- Pb4Zr3TiO12 (Pm): r2SCAN Pb 6s orbital occupancy per atom 1.8, normalized first moment of the occupied Pb 6s projected density of states about the VBM -5.49 eV, Pb 6p orbital occupancy per atom 0.9, normalized first moment of the occupied Pb 6p projected density of states about the VBM -2.89 eV, Zr 4d orbital occupancy per atom 1.8, normalized first moment of the occupied Zr 4d projected density of states about the VBM -3.28 eV
- ZnGa5Al (P4/mmm): r2SCAN Zn 3d orbital occupancy per atom 9.9, occupied Zn 3d band center relative to the Fermi level -7.83 eV, Ga 4s orbital occupancy per atom 1.2, occupied Ga 4s band center relative to the Fermi level -5.67 eV, Ga 4p orbital occupancy per atom 2.1, occupied Ga 4p band center relative to the Fermi level -4.21 eV